| Formula | Space group | Theory | Remark | Density of states within about 0.4 eV of the Fermi energy [states/eV per atom] |
|---|---|---|---|---|
| Mo2WNb | F-43m, cubic | r²SCAN+SOC | doubtful | 0.474 |